Mo2AlSi3 (C2, No. 5)
functional: r2SCAN
incompressibility: 201 GPa